Computed values

a-InGaZnO₄ (low density, 5.24 g/cc), O atom (bonded to 1 In, 1 Ga and 1 Zn at 1.79 to 2.11 Å), defect-free, melt-quenched sample 7 by r2SCAN (remark: such values missed their lab check; a learned potential made the glass) => quadrupole coupling C_Q of ¹⁷O 5.61 MHz, field-gradient asymmetry η 0.38